We ran DFT-r2SCAN on a Ga atom (bonded to 4 O; 2.73 Å from the defect) at an O vacancy (charge +2; the missing O was bonded to 1 In and 2 Ga; nearest metals Ga at 2.4 Å, Zn at 2.7 Å, Ga at 2.7 Å, In at 2.8 Å and Zn at 2.8 Å) in InGaZnO4 quenched into the amorphous state at 3 K ps⁻¹ (remark: not checked against measurements; a learned potential made the glass; without the cell's charged background, about 0.2 eV higher per unit of positive charge; with the core hole its sign may differ) and found that its Ga 1s BE shift (initial state only) vs. mean Ga BE of the defect-free film is -0.14 eV and its Ga 1s binding energy shift in the initial-state approximation, relative to the same atom without the defect is 0.07 eV.